{"formula": "a Si dangling bond (backed by three N) with added F near the interface of Si3N4 on the polar faces of Al0.25Ga0.75N", "case": "1.0 Å into the amorphous Si3N4 from interface 2, the N face, (000-1), of Al0.25Ga0.75N against Si3N4", "xc": "hybrid DFT (HSE06)", "remark": "one site in one model; the site was built around H, so may be tight; a lower structure may be missing; not checked against measurements", "F dissociation energy to an interstitial site 4.7 Å into a-Si3N4, E_F at the Al0.25Ga0.75N VBM (positive if bound) [eV]": 3.65, "F binding energy (positive if bound) relative to interstitial F 4.7 Å into amorphous Si3N4, Fermi level at mid-gap of Al0.25Ga0.75N [eV]": 2.54, "F dissociation energy to an interstitial site 4.7 Å into a-Si3N4, E_F at the Al0.25Ga0.75N CBM (positive if bound) [eV]": 1.77}